DFT results

DFT-r2SCAN predicts that ErPt2Si (space group Pnma) has a real permittivity ε′ at 633 nm of 7.1 and an absorptive part ε2 of the complex permittivity for 633 nm light of 21.
DFT-r2SCAN predicts that Zr5Al (space group Cm) has a real permittivity ε′ at 633 nm of -2.6 and an absorptive part ε2 of the complex permittivity for 633 nm light of 24.
DFT-r2SCAN gives Hf2Rh5Sb (space group #55) a real permittivity ε′ at 633 nm of 12 and an absorptive part ε2 of the complex permittivity for 633 nm light of 28.
r2SCAN+rVV10 gives AsSb2TeY4 (space group #10) a real permittivity ε′ at 633 nm of 9.3 and an absorptive part ε2 of the complex permittivity for 633 nm light of 7.9.
DFT-r2SCAN predicts that Ni5SiB (space group P4/mmm) has a real permittivity ε′ at 633 nm of -4.7 and an absorptive part ε2 of the complex permittivity for 633 nm light of 25.
DFT-r2SCAN predicts that Au7Ge4Y3 (space group #12) has a real permittivity ε′ at 633 nm of 0.16 and an absorptive part ε2 of the complex permittivity for 633 nm light of 23.
DFT-r2SCAN predicts that Mg3Pt4Ta (space group #123) has a real permittivity ε′ at 633 nm of -10 and an absorptive part ε2 of the complex permittivity for 633 nm light of 16.
DFT-r2SCAN predicts that AlBa3Ge3 (space group #44) has a real permittivity ε′ at 633 nm of 9.3 and an absorptive part ε2 of the complex permittivity for 633 nm light of 11.
DFT-r2SCAN predicts that BGeHf3 (space group #63) has a real permittivity ε′ at 633 nm of 3.5 and an absorptive part ε2 of the complex permittivity for 633 nm light of 19.
DFT-r2SCAN gives Ti2CrAu (space group P4/mmm) a real permittivity ε′ at 633 nm of 6.4 and an absorptive part ε2 of the complex permittivity for 633 nm light of 21.
DFT-r2SCAN gives GaRh6Zn5 (space group #65) a real permittivity ε′ at 633 nm of 0.31 and an absorptive part ε2 of the complex permittivity for 633 nm light of 12.
DFT-r2SCAN gives Ba2Rh3Sn (space group #166) a real permittivity ε′ at 633 nm of -3.4 and an absorptive part ε2 of the complex permittivity for 633 nm light of 19.
DFT-r2SCAN gives AlAu6Ti2 (space group #136) a real permittivity ε′ at 633 nm of 3.2 and an absorptive part ε2 of the complex permittivity for 633 nm light of 14.
r2SCAN+rVV10 predicts that Bi2SnSr2 (space group #127) has a real permittivity ε′ at 633 nm of -0.43 and an absorptive part ε2 of the complex permittivity for 633 nm light of 14.
DFT-r2SCAN gives Ge2LaNbRu (space group #119) a real permittivity ε′ at 633 nm of 4.2 and an absorptive part ε2 of the complex permittivity for 633 nm light of 20.
DFT-r2SCAN predicts that Al2SiSnSr3 (space group #44) has a real permittivity ε′ at 633 nm of 11 and an absorptive part ε2 of the complex permittivity for 633 nm light of 13.
r2SCAN+U predicts that MnO4Sn (space group #119) has a real permittivity ε′ at 633 nm of 3.1 and an absorptive part ε2 of the complex permittivity for 633 nm light of 2.9.
DFT-r2SCAN gives CoLa2NPd (space group #123) a real permittivity ε′ at 633 nm of 2.0 and an absorptive part ε2 of the complex permittivity for 633 nm light of 17.
DFT-r2SCAN gives In2Sn2Sr3 (space group #12) a real permittivity ε′ at 633 nm of 7.6 and an absorptive part ε2 of the complex permittivity for 633 nm light of 15.
r2SCAN+rVV10 gives BaCaNiZn (space group #160) a real permittivity ε′ at 633 nm of -8.7 and an absorptive part ε2 of the complex permittivity for 633 nm light of 12.
DFT-r2SCAN predicts that HfYZn17 (space group #160) has a real permittivity ε′ at 633 nm of 2.9 and an absorptive part ε2 of the complex permittivity for 633 nm light of 30.
DFT-r2SCAN gives In3La3Zn2 (space group #63) a real permittivity ε′ at 633 nm of -0.34 and an absorptive part ε2 of the complex permittivity for 633 nm light of 23.
r2SCAN+rVV10 gives S4TaZr (space group #12) a real permittivity ε′ at 633 nm of 9.2 and an absorptive part ε2 of the complex permittivity for 633 nm light of 7.5.
DFT-r2SCAN gives AuGaU (space group #194) a real permittivity ε′ at 633 nm of 1.7 and an absorptive part ε2 of the complex permittivity for 633 nm light of 31.
DFT-r2SCAN predicts that Ga2Hf (space group #65) has a real permittivity ε′ at 633 nm of 5.6 and an absorptive part ε2 of the complex permittivity for 633 nm light of 27.
DFT-r2SCAN gives Hf2Ir3Y (space group #123) a real permittivity ε′ at 633 nm of -2.2 and an absorptive part ε2 of the complex permittivity for 633 nm light of 19.
r2SCAN+U predicts that LuNi7O12 (space group #204) has a real permittivity ε′ at 633 nm of 1.5 and an absorptive part ε2 of the complex permittivity for 633 nm light of 6.2.
DFT-r2SCAN gives CoInZn (space group #47) a real permittivity ε′ at 633 nm of -2.1 and an absorptive part ε2 of the complex permittivity for 633 nm light of 20.
DFT-r2SCAN gives NiSn2 (space group #64) a real permittivity ε′ at 633 nm of 2.0 and an absorptive part ε2 of the complex permittivity for 633 nm light of 35.
DFT-r2SCAN predicts that Ca2Ge3Pt4Ta (space group #115) has a real permittivity ε′ at 633 nm of 3.7 and an absorptive part ε2 of the complex permittivity for 633 nm light of 16.
DFT-r2SCAN predicts that Co2NbV (space group #123) has a real permittivity ε′ at 633 nm of 13 and an absorptive part ε2 of the complex permittivity for 633 nm light of 24.
r2SCAN+rVV10 predicts that AsLa4S3 (space group #139) has a real permittivity ε′ at 633 nm of 0.78 and an absorptive part ε2 of the complex permittivity for 633 nm light of 1.7.